Task: estimate the r2SCAN+rVV10 result for C₁₈H₁₅Cl₃CoN₂ [P1̄].
Answer: E_above_hull 171 meV atom⁻¹, atomization energy per atom 5.08 eV/atom and crystal density 1.71 g/cm3

Task: estimate the r²SCAN result for HfCu₂Au [Pmmn].
Answer: mean atomic volume 15.2 Å³/atom